- Hf on Mo's site beside a vacancy of Se in free-standing monolayer 2H-MoSe2: r2SCAN+rVV10 with spin–orbit coupling (remark: such values missed their lab check) transition level above valence band (-1/-2) 1.32 eV, transition level below conduction band (-1/-2) 0.15 eV, transition level relative to the vacuum level (-1/-2) -4.16 eV